Calculated properties

The vacancy-indium pair (V_Zn–In_Zn) in wurtzite zinc monoxide in P63mc (charge 0, spin 1/2, about C1 symmetry, nucleus: Zn with 4 O at 1.94 to 2.00 Å, 2.0 Å from the atom with the most spin) was studied in HSE06 (remark: the isotropic part lacks core polarization), where its ⁶⁷Zn principal hyperfine coupling constant (smallest in magnitude) equals -16.7 MHz, its intermediate-magnitude principal value of the ⁶⁷Zn hyperfine tensor equals -17.6 MHz and its largest-magnitude principal value of the ⁶⁷Zn hyperfine tensor equals -22.4 MHz.

A zinc-site vacancy in monoclinic indium gallium zinc oxide (InGaZnO4) in P2/m (Ga and Zn ordered in rows, charge -1, spin 1/2, about Cs symmetry, nucleus: Zn with 4 O at 1.96 to 2.02 Å, 4.39 Å from the atom with the most spin) was studied in HSE06 (remark: this charge is never the stable one; the isotropic part lacks core polarization), where its ⁶⁷Zn principal hyperfine coupling constant (smallest in magnitude) equals -1.71 MHz, its intermediate-magnitude principal value of the ⁶⁷Zn hyperfine tensor equals -2.45 MHz and its largest-magnitude principal value of the ⁶⁷Zn hyperfine tensor equals -3.00 MHz.